{"formula": "atomic P adsorbate on the Al-terminated NiAl (100) facet", "case": "P at its most stable site, 1.5 atoms/nm²", "xc": "rev-vdW-DF2", "lowest of the three P normal-mode frequencies in a rigid host [cm^-1]": 198, "wavenumber ν̃ of the second highest of three localised phosphorus vibrations in a static lattice [cm^-1]": 199, "vibrational wavenumber of P in the frozen host (highest of its three modes) [cm^-1]": 229}
{"formula": "P absorbed interstitially just under the Si-terminated ZrSi₂(021) surface", "case": "lattice axes ordered c < a < b, 1.6 P/nm², most favourable site in the top 2.58 Å", "xc": "rev-vdW-DF2", "remark": "a whole plane shifted sideways, so it may depend on the slab's size; metastable, as a structure with a displaced host atom lies over 1 eV lower", "lowest of the three P normal-mode frequencies in a rigid host [cm^-1]": 321, "wavenumber ν̃ of the second highest of three localised phosphorus vibrations in a static lattice [cm^-1]": 323, "vibrational wavenumber of P in the frozen host (highest of its three modes) [cm^-1]": 410}